Simulation summary

## ordered MoSe$_{1.5}$Te$_{0.5}$ (P3m1)
DFT-LDA results
remark: without LO-TO splitting
top zone-centre optical mode: 348 cm-1